Crystal; Space group; System; Functional; Calculated minimum direct energy gap [eV]
NaH3N3C3O3Cl; R3m, No. 160; (0001) in-plane biaxial strain of -1.5%; HISS; 7.270
Cd2Mg2SeTe3; P3m1; -; HSE; 2.028